Simulation summary

| Crystal | Symmetry | Case | Theory | Remark | Result |
|---|---|---|---|---|---|
| In2O3 (amorphous) | - | In atom (bonded to 6 O; 3.77 Å from the defect) at an O vacancy with one H 2.1 Å away (charge -1; as H on metal; the missing O was bonded to 3 In; the metals nearest to the vacant site are In at 1.6 Å, In at 1.8 Å, In at 2.1 Å, In at 3.6 Å and In at 3.8 Å) | LAK on r2SCAN geometries | such values missed their lab check, which had only other elements; a learned potential made the glass; it may ionize in a larger cell; metals trap two of the electrons, and in HSE06 such forms are almost never as stable as charge +1 | quadrupole coupling C_Q of ¹¹⁵In 149 MHz |
| Sr-doped m-ZrO2 (P21/c), 6.25 cat% Sr, with 3.12% compensating O vacancies | - | Zr30Sr2O62 SQS supercell, one configuration, matched to the polar phase's (001) plane at +2% biaxial strain, own lowest-energy orientation | HSE06 on r2SCAN+rVV10 geometries | not checked against measurements; the monoclinic phase is strongly distorted | energy relative to the polar Pca21 film -58.7 meV per formula unit |
| AlAs | F-43m | under a constant hydrostatic tension of 2 GPa, in tension along [111], other stresses relaxed, stress and strain counted from the hydrostatic state | r²SCAN | - | volume change (at 1% tensile strain) 0.7 %; volume change (at 2.5% tensile strain) 1.7 %; volume change (at 5% tensile strain) 3.5 %; volume change (at 7.5% tensile strain) 5.4 %; volume change (at 10% tensile strain) 7.4 %; volume change (at 12.5% tensile strain) 9.6 % |
| reaction Co(iPr-amd)2* → Co(CH3CH(CH3)NC(CH2)NCH(CH3)CH3)(iPr-amd)* + H* on Co/Si-terminated CoSi2(110) | - | iPr-amd: N,N'-diisopropylacetamidinate | RPBE//rev-vdW-DF2 | may be bound too weakly, as this method favours another spin; the barrier may be far too high, as the path may not begin at the reactant's lowest pose | energy of the transition state relative to the gas-phase reactant 1.74 eV |